First-principles data

[PET-OMat-S (machine-learned potential)] trigonal InGaSb₂ in P3m1: cell volume per atom = 33.4 Å³/atom